stishovite (SiO2) [P42/mnm], neutral F interstitial, 24-atom cell by PBEsol+D3(BJ) → net μ_spin per cell 1 μB, maximum local spin moment 0.379 μB
Ga2AlN3 [Immm], Cd substituting for Ga, 1 in 10 by DFT-PBEsol → substitution energy 3.35 eV
tetragonal RhAuPb4 [No. 97], (100) surface, thickness t = 10.4 Å by DFT-PBEsol → average DOS within approximately ±0.2 eV of the Fermi level 0.549 states/eV per atom
B2 AlPd [Pm-3m], (110) surface, 8.6 Å film by DFT-PBEsol → mean nearest-neighbour (NN) spacing 2.573 Å, film thickness (nucleus to nucleus) 6.511 Å, shortest interatomic distance 2.519 Å
rhombohedral MoS2, 2D slab, number of layers: 4 by PET-OMAD-S+D3(BJ) (machine-learned potential) → energy of cleavage 0.91 J/m2
PtAl [P4/mmm] by DFT-PBE → average DOS within approximately ±0.2 eV of the Fermi level 0.347 states/eV per atom, average electron speed at the Fermi level 8.791 10⁵ m/s
trigonal ordered HgS0.5Te0.5 [No. 156], gallium incorporated on the mercury sublattice (next to 1 S and 3 Te), substitution level 1/18 by PBE+D3(BJ) → substitution energy -0.75 eV
AlTaO4 [C2/m], (001) surface, 6.2 Å film by DFT-PBEsol → mean nearest-neighbour (NN) spacing 1.867 Å, film thickness (nucleus to nucleus) 4.604 Å, shortest interatomic distance 1.800 Å
orthorhombic VMoWNbO8 [No. 47] by MS2 (remark: doubtful) → average DOS within approximately ±0.4 eV of the Fermi level 0.533 states/eV per atom
monoclinic ordered AlP0.375As0.625 [No. 6], neutral arsenic vacancy defect (site 2 of 5), cell size N_atoms = 32 by PBEsol+D3(BJ) (remark: doubtful) → net μ_spin per cell 0.478 μB, maximum local spin moment 0.032 μB
ScGaAlInO6 [R3] by vdW-DF-C09 → calculated maximum gap around the Fermi energy 3.316 eV, calculated electronic gap between occupied and empty levels 3.316 eV
ZrTiN2 [Pmmn], (010) surface, 6.6 Å film by DFT-r2SCAN → average DOS within approximately ±0.2 eV of the Fermi level 0.359 states/eV per atom
VTeSe, 2D slab by DFT (LDA) → cell parameter a 3.375 Å, distance between the outermost atomic planes 3.290 Å
tetragonal Hf3TaC4 [No. 123], molybdenum incorporated on the tantalum sublattice, substitution level 1/4 by DFT-r2SCAN → average DOS within approximately ±0.4 eV of the Fermi level 0.219 states/eV per atom
wurtzite InN by revPBE+D3(BJ) (remark: doubtful: it includes the strain energy of another functional's geometry) → E_form -0.06 eV atom⁻¹ [observed: formation enthalpy = -21 kJ/mol (wurtzite, 298 K)]
CdI2-type MgCl2, selenium incorporated on the chlorine sublattice, +1% biaxial strain in the (0001) plane, 1/36 doping by PBEsol+D3(BJ) (remark: doubtful: it includes the strain energy of another functional's geometry) → substitution energy 3.41 eV
trigonal ordered Ga0.5Al0.5P [No. 156], (11-20) surface, thickness t = 5.8 Å by HSE06@PBE → ionization energy 6.20 eV
monoclinic Nb3Co5Ni3 [No. 8] by DFT-PBEsol → magnetic moment 0.23 μB/atom
hexagonal Ca3Ag3AsP2 [No. 189] by r²SCAN+rVV10 → E_form -0.88 eV atom⁻¹
InGa2SbAs2 [P3m1], (11-20) surface, 6.4 Å film by AM05 → ionization energy 4.80 eV
monoclinic Mn2SnMoO7 [No. 8] by DFT (LDA) → maximum local spin moment 4.193 μB
orthorhombic PdAuSn8 [No. 21], (010) surface, thickness t = 11.6 Å by SevenNet-0 (machine-learned potential) → γ_surf 0.18 J/m2
Pt2Si [I4/mmm], (100) surface, 9.8 Å film by PET-OMAD-S (machine-learned potential) (remark: doubtful) → γ_surf 1.62 J/m2
hexagonal WTiSi2 [No. 187], (010) surface, thickness t = 5.9 Å by DFT (LDA) → average DOS within approximately ±0.2 eV of the Fermi level 0.917 states/eV per atom
triclinic ordered Bi2S1.5Te1.5 [No. 2], neutral bismuth vacancy defect (site 1 of 2), vs. pure elements, 30 atoms/cell by MACE-MPA-0+D3(BJ) (machine-learned potential) → defect formation enthalpy ΔHf 1.97 eV
rhombohedral Y2Sc5N7 [No. 166], oxygen incorporated on the nitrogen sublattice (site 1 of 4), x_O = 14.3% by DFT-r2SCAN → cell parameter a 3.262 Å, c-axis lattice parameter 55.97 Å, average distance from the impurity site to the 6 nearest atoms 2.369 Å, relative variation of the volume per atom -0.681 %
rhombohedral VNiF [No. 160] by DFT-PBE → E_form -0.97 eV atom⁻¹
rhombohedral perovskite KNbO3, titanium incorporated on the niobium sublattice, substitution level 1/7 by DFT-r2SCAN → net μ_spin per cell 0.999 μB, maximum local spin moment 0.085 μB
rhombohedral LaAgO2 [No. 166], cerium incorporated on the lanthanum sublattice, substitution level 1/7 by DFT-PBE → net μ_spin per cell 0.930 μB, maximum local spin moment 0.797 μB
monoclinic Ba2BiTaO6 [No. 12], (010) surface, thickness t = 6.1 Å by DFT-r2SCAN → ionization energy 5.49 eV
tetragonal ordered HgTe0.5Se0.5 [No. 115] by PBE0 → calculated energy band gap 0.00 eV
trigonal CdHg2Te3 [No. 156], (11-20) surface, thickness t = 4.6 Å by DFT-r2SCAN → electron affinity 3.57 eV